Calculations on orthorhombic InSbS₃ in Pnma, #62 (T/K = 300) with r2SCAN+rVV10 yield a third-order force as a percentage of the second-order force for classical thermal displacements of 17, a percentage contribution of four-phonon processes to the scattering of heat-carrying phonons of 10 and a percentage of κ_lat carried by phonon coherences of 17.